Simulation summary

When KCuPdSe5 in P21/m is calculated with DFT-HSE06, the theoretical minimum direct energy gap is 1.89 eV and the theoretical fundamental gap including spin–orbit effects is 1.79 eV.